DFT results

AgBa (space group Pnma), (010) surface, 9.7 Å film by SOGGA -> workfunction 2.49 eV
Al3PAsSb (space group P3m1), S substituting for As (site 1 of 2), 1 in 8 by HSE06 hybrid DFT (remark: doubtful: it includes the strain energy of another functional's geometry) -> substitution energy 0.60 eV
NbVRu2 (space group P4/mmm), (110) surface, 8.2 Å film by r2SCAN+rVV10 -> density of states within about 0.2 eV of the Fermi energy 0.988 states/eV per atom
Cu4Sn2Sr (space group I4/mcm) by DFT (PBEsol) -> mean atomic volume 18.1 Å³ per atom
Ba3WO6 (space group C2/m) by r2SCAN+D3(BJ)-ATM -> calculated width of the largest electronic gap close to EF 3.051 eV, calculated occupied-unoccupied gap 3.051 eV
ordered Hf0.75Ti0.25TaSi (space group Amm2) by r2SCAN meta-GGA -> polycrystalline transverse sound velocity 3.338 km s⁻¹, elastic-constant Debye temperature TD 429.1 K
B2CLa (space group R-3m), Y atom occupying a La lattice site (3-fold site), 1 in 6 by TASK -> density of states within about 0.4 eV of the Fermi energy 0.231 states/eV per atom
wolfram (space group Im-3m), substitutional La, 1 in 32 by optB88-vdW -> density of states within about 0.4 eV of the Fermi energy 0.495 states/eV per atom
In2GaAlSe6 (space group C2/c), (110) surface, 8.7 Å film by HLE16 -> CBM depth below vacuum 5.38 eV
mercury diiodide, neutral missing Hg atom in a sheet, 24-atom cell, Hg-rich by DFT (PBEsol) -> E_f 1.41 eV
AgSn4Se5 (space group I4/m), (110) surface, 13.0 Å film by DFT (PBEsol) -> workfunction 4.51 eV
VB3 (space group R-3m) by HSE06 hybrid DFT -> density of states within about 0.4 eV of the Fermi energy 0.144 states/eV per atom
AlCaPdSi2 (space group I-4m2) by SCAN+rVV10 -> density of states within about 0.4 eV of the Fermi energy 0.200 states/eV per atom
CNbV2 (space group Cmcm), (010) surface, 4.4 Å film by vdW-DF3-opt1 -> workfunction 4.06 eV
ordered Al0.25Ga0.75Sb0.5As0.5 (space group Amm2) by HSE06 hybrid DFT -> average distance from Ga to its 4 nearest neighbors 2.572 angstrom
Ni2PPd, (010) slab, about 8 Å thick (on the ordered crystal's own axes), with Pt for the outermost Pd by rev-vdW-DF2 -> calculated band gap 0.00 eV
antiperovskite Cr3GaN, O atom occupying a N lattice site, 1 in 8 by r2SCAN meta-GGA -> density of states within about 0.4 eV of the Fermi energy 0.907 states/eV per atom
SrZnAsF (space group P4/nmm), (100) surface, 6.1 Å film by DFT (PBEsol) -> VBM depth below vacuum 3.52 eV
N2NiY2 (space group I4/mmm), (001) surface, 11.9 Å film by DFT (PBEsol) -> calculated band gap 0.00 eV
In3ScSe6Y2 (space group C2/m), Ca atom occupying an Y lattice site, 1 in 6 by MACE-MPA-0 (machine-learned potential) -> substitution energy 0.62 eV
CoCuSn2 (space group P-6m2) by r2SCAN meta-GGA -> calculated band gap 0.00 eV
Cl3IPdRb2 (space group Amm2), (110) surface, 10.3 Å film by DFT (PBEsol) -> surface energy γ 0.17 J m-2
Al8Mo3 (space group C2/m), (100) surface, 9.0 Å film by PET-MAD-S 1.6 (machine-learned potential) -> surface energy γ 2.42 J m-2
WIr3Co2, (110) film, about 8 Å thick (on the ordered crystal's own axes), with Cu for the outermost Co by HISS (remark: doubtful: the run may have ended in a false, metastable or unconverged electronic or spin state) -> net magnetic moment μ 0.63 μB/atom
sodium ferrite (space group Pc), Cl atom occupying an O lattice site (site 2 of 2), 1 in 16 by HSE06 hybrid DFT -> substitution energy 1.74 eV
BaBiLi (space group P6_3/mmc), S atom occupying a Bi lattice site, 1 in 8 by PET-OMAD-S (machine-learned potential) -> substitution energy -1.19 eV
LiCl (space group P42/mnm), (100) surface, 13.1 Å film by r2SCAN meta-GGA -> calculated minimum direct band gap 6.521 eV [experiment: bulk LiCl (NaCl structure, Fm-3m): band gap 9.4 eV]
CrRh (space group P4/mmm), Co atom occupying a Rh lattice site, 1 in 16 by DFT (PBEsol) -> density of states within about 0.4 eV of the Fermi energy 1.082 states/eV per atom
Al8Nb3 (space group C2/m) by r2SCAN meta-GGA -> density of states within about 0.4 eV of the Fermi energy 0.374 states/eV per atom
Zr3TaS8 (space group R-3m), Bi substituting for Ta, 1 in 4 by DFT-LDA (remark: doubtful: it includes the strain energy of another functional's geometry) -> substitution energy 2.60 eV
AlGa2Pt2 (space group P-3m1), (0001) surface, 10.3 Å film by DFT (PBEsol) -> surface energy γ 1.27 J m-2
tritin tetraoxide (space group P2_1/c), atomically thin sheet, 1 layer by BEEF-vdW -> CBM depth below vacuum 2.66 eV